Calculated properties

Q: What does PBEsol+D3 give for In2GaBSbP3 [Pmm2] (remark: doubtful: it includes the strain energy of another functional's geometry)?
A: The mixing energy relative to In2GaBSb4 and In2GaBP4 in the Pmm2 structure is 1.810 meV/atom.